{"formula": "vitreous LaAlO₃", "case": "reaction Al-O + H2O → Al-OH + H-O of one molecule with one Al-O bond, for cleavage of one typical 1.73 Å bond between the Al under attack (bound to 4 O) and the departing O (bound to 2 Al and 2 La, at 84°, 118° and 131° to that bond)", "xc": "r2SCAN+rVV10", "remark": "this method missed its lab check on reaction energies; a learned potential made the glass; other bonds change too; the search is unsure in glasses with a metal; the attacked bond doesn't fully break", "Gibbs energy of reaction ΔrG (25 °C, all partial pressures 1 bar) [eV]": 1.39, "Gibbs energy of reaction ΔrG (400 °C, all partial pressures 1 bar) [eV]": 2.03, "Gibbs energy of reaction ΔrG (900 °C, all partial pressures 1 bar) [eV]": 2.85}
{"formula": "B- and P-doped silica glass with B:P:Si = 3:2:14 (simulated as Si₂₈B₆P₄O₇₅)", "case": "reaction Si-O + CH3OH → Si-OCH3 + H-O of one molecule with one Si-O bond, at one 1.66 Å bond selected for a low transition-state energy, attacked Si coordinated by 4 O, leaving O by 1 P and 1 Si, Si–O–P angle 123°", "xc": "r2SCAN+rVV10", "remark": "this method missed its lab check on reaction energies; the glass is a bond-switching model; other bonds change too; includes a lasting rearrangement of the glass", "Gibbs energy of reaction ΔrG (25 °C, all partial pressures 1 bar) [eV]": -0.07, "Gibbs energy of reaction ΔrG (400 °C, all partial pressures 1 bar) [eV]": 0.60, "Gibbs energy of reaction ΔrG (900 °C, all partial pressures 1 bar) [eV]": 1.44}